{"formula": "OH-terminated α-cristobalite SiO2(101) with 4.9 single Si-OH groups per nm²", "case": "band of the bend of OH bonded to Si and Ta (mixed with the Si-O stretch of OH bonded to Si and Ta; motion of the slab's own bonds; one mode per cell) at the reacting site before the step Ta-O-H* + HfCl4 → Ta-O-HfCl3* + HCl (earlier: TaCl5 binds at O-H and loses Cl as HCl, then H2O replaces the grafted group's Cl with OH, releasing HCl (four times)), 1.6 nm² per periodic cell", "xc": "rev-vdW-DF2", "remark": "not checked against measurements", "infrared intensity (per cell, field normal to the surface) [km/mol]": 18}